Sr₂Cu₃Al₆ in P6̄2m, (101̄0) surface plane, 20.1 Å thick film | PBEsol | surface energy 0.94 J/m2
Sc₄BBr₃Cl₂ in C2/m, (010) surface plane, 3.6 Å thick film | PBEsol | surface energy 0.77 J/m2
CoCu₂Al₃ in P3m1, (112̄0) surface plane, 6.8 Å thick film | r2SCAN+rVV10 (remark: doubtful: it includes the strain energy of another functional's geometry) | surface energy 1.67 J/m2
BaSrPBr in R3m, (112̄0) surface plane, 9.0 Å thick film | LDA (remark: doubtful: it includes the strain energy of another functional's geometry) | surface energy 0.68 J/m2
hexagonal LaBr₃, (0001) surface plane, 15.6 Å thick film | MACE-MPA-0+D3(BJ) (machine-learned potential) | surface energy 0.46 J/m2
HfNiSi in R3̄m, (101̄1) surface plane, 10.5 Å thick film | MACE-MPA-0 (machine-learned potential) | surface energy 1.83 J/m2
Sr₂Pt₂Al₃ in C2/m, (001) surface plane, 12.9 Å thick film | PBEsol | surface energy 1.14 J/m2
BiGaTeO₆ in P312, (112̄0) surface plane, 7.8 Å thick film | TM (remark: doubtful: it includes the strain energy of another functional's geometry) | surface energy 1.27 J/m2
Mg₃IrCu in Cmcm, (010) surface plane, 16.4 Å thick film | PBEsol | surface energy 0.61 J/m2
hcp Au, (112̄0) surface plane, 4.3 Å thick film | EAM (force field) | surface energy 1.63 J/m2; vs experiment: Au (Fm-3m): mean surface energy 1.41 J/m² (near melting point)
Ti₄GaS₈ in F4̄3m, (001) surface plane, 9.8 Å thick film | r2SCAN | surface energy 0.29 J/m2
Ga₄BP₅ in R3m, (112̄0) surface plane, 3.7 Å thick film | PET-OMat-S (machine-learned potential) | surface energy 0.46 J/m2
Zr5TiZn4 in P4/mmm, (110) surface, 9.2 Å film | HSE06 (remark: doubtful: it includes the strain energy of another functional's geometry) | surface energy 1.75 J/m2
BaRhGe₃ in I4mm, (100) surface plane, 4.5 Å thick film | PBEsol | surface energy 0.93 J/m2
Au₄In in I4/m, (100) surface plane, 9.9 Å thick film | r2SCAN+D3(BJ) | surface energy 1.22 J/m2
AuAg in Pmma, (110) surface plane, 12.2 Å thick film | PBEsol | surface energy 1.22 J/m2
BaRh₂Sn in P6₃/mmc, (101̄0) surface plane, 7.9 Å thick film | r2SCAN | surface energy 1.29 J/m2
Y₂Fe₃Si in P6₃/mmc, (101̄0) surface plane, 4.4 Å thick film | PET-OMat-S (machine-learned potential) | surface energy 1.17 J/m2
Nb₂Si in I4/mcm, (101) surface plane, 3.9 Å thick film | LDA (remark: doubtful: it includes the strain energy of another functional's geometry) | surface energy 2.53 J/m2
FeZn in P4/mmm, (110) surface plane, 10.7 Å thick film | HISS (remark: doubtful: it includes the strain energy of another functional's geometry) | surface energy 1.49 J/m2
ZrAl2Si in I4/mmm, (100) surface, 7.7 Å film | PET-OMat-S (machine-learned potential) | surface energy 1.51 J/m2
Nb₄Ru₅Ir in P1̄, (100) surface plane, 8.9 Å thick film | optB86b-vdW (remark: doubtful: it includes the strain energy of another functional's geometry) | surface energy 2.71 J/m2
VNi₂Al in Fm3̄m, (110) surface plane, 6.1 Å thick film | mBEEF (remark: doubtful: it includes the strain energy of another functional's geometry) | surface energy 2.17 J/m2
Cu₂SiSe₃ in Cmc2₁, (100) surface plane, 17.2 Å thick film | LDA (remark: doubtful: it includes the strain energy of another functional's geometry) | surface energy 0.37 J/m2